Calculated properties

compound & symmetry & case & theory & remark & result \\
\hline
interstitial K in amorphous Al₃O₃N & - & midgap Fermi level & DD-PBE0 on r²SCAN geometries & not checked against measurements; a learned potential made the glass & lowest-energy charge state 1 e \\
interstitial Mo in amorphous La₂O₃ & - & midgap Fermi level & PBEsol on r²SCAN geometries & not checked against measurements; a learned potential made the glass; this method may prefer other sites & lowest-energy charge state 5 e \\
hexagonal SiC & P6₃mc, hexagonal & interstitial C at the core of the basal 90° Shockley partial dislocation with C core atoms, 4H polytype, Burgers vector 1/3⟨1-100⟩, line along ⟨11-20⟩, glide plane (0001), core structure: glide set, with the double-period reconstruction, one defect per 12.3 Å of line & HSE06 on r²SCAN geometries & not checked against measurements & most stable charge state at the dislocation core with the Fermi level at mid-gap 0.00 e; equilibrium charge state q in the bulk for EF = E_VBM + Eg/2 0.00 e; Fermi level above the bulk VBM at which the defect at the core changes between charge states 0 and -1 2.12 eV; +2/+1 charge-state transition energy in the bulk crystal, away from the dislocation, referenced to the bulk valence band edge 0.99 eV; +1/0 charge-state transition energy in the bulk crystal, away from the dislocation, referenced to the bulk valence band edge 1.52 eV; 0/-1 charge-state transition energy in the bulk crystal, away from the dislocation, referenced to the bulk valence band edge 2.58 eV \\
excess K atom in borophosphosilicate glass with B/Si = 3/14 and P/Si = 2/14 & - & midgap Fermi level & DFT (r2SCAN) & not checked against measurements; the glass is a bond-switching model & lowest-energy charge state 1 e \\
interstitial Cu in amorphous SiO₂ & - & midgap Fermi level & HSE06 on r²SCAN geometries & not checked against measurements; a learned potential made the glass & lowest-energy charge state 1 e \\
interstitial Al in a-SiCN:H with 21 at.% H & - & midgap Fermi level & r²SCAN+rVV10 on r²SCAN geometries & not checked against measurements; the glass is a bond-switching model; no lower charge was tried; the guest binds to a flaw of the glass in some cells; an electronic state is unsure & lowest-energy charge state 0.00 e \\
one excess In atom in hydrogenated a-Si with 10% H & - & midgap Fermi level & DFT (r2SCAN) & not checked against measurements; a learned potential made the glass; the cell was lower at charge 0, which isn't counted & lowest-energy charge state 1 e \\
added Ir atom in a-SiN:H (H content 20 at.%) & - & midgap Fermi level & r²SCAN+rVV10 on r²SCAN geometries & not checked against measurements; the glass is a bond-switching model; no lower charge was tried & lowest-energy charge state -1 e \\
interstitial Li in amorphous Al₂O₃ & - & midgap Fermi level & PBEsol on r²SCAN geometries & not checked against measurements; a learned potential made the glass & lowest-energy charge state 1 e \\
interstitial Al atom in a-SiO₂ with an OH:Si ratio of 1:6 & - & midgap Fermi level & r²SCAN+rVV10 on r²SCAN geometries & not checked against measurements; the glass is a bond-switching model & lowest-energy charge state 1 e \\
interstitial Li in amorphous LaAlO₃ & - & midgap Fermi level & DFT (r2SCAN) & not checked against measurements; a learned potential made the glass & lowest-energy charge state 1 e \\
interstitial Li in amorphous ZrSiO₄ & - & midgap Fermi level & r²SCAN+rVV10 on r²SCAN geometries & not checked against measurements; a learned potential made the glass & lowest-energy charge state 1 e \\
interstitial Na in amorphous Nb₂O₅ & - & midgap Fermi level & DFT (r2SCAN) & not checked against measurements; a learned potential made the glass & lowest-energy charge state 1 e \\
Si & Fd-3m & interstitial W at the Lomer edge dislocation, Burgers vector 1/2⟨110⟩, line along ⟨110⟩, glide plane (001), core structure: 5/7 ring, one defect per 15.4 Å of line & HSE06 on r²SCAN geometries & not checked against measurements; the crystal between the cell's cores is strongly sheared & most stable charge state at the dislocation core with the Fermi level at mid-gap 0.00 e; equilibrium charge state q in the bulk for EF = E_VBM + Eg/2 0.00 e; +1/0 charge-state transition energy in the bulk crystal, away from the dislocation, referenced to the bulk valence band edge 0.37 eV \\
an extra Mg atom in amorphous SiO2 of low density & - & Fermi level at mid-gap & DFT (r2SCAN) & not checked against measurements; the glass is a bond-switching model & lowest-energy charge state 2 e \\
interstitial K in amorphous Al₂O₃ & - & midgap Fermi level & r²SCAN+rVV10 on r²SCAN geometries & not checked against measurements; a learned potential made the glass & lowest-energy charge state 1 e \\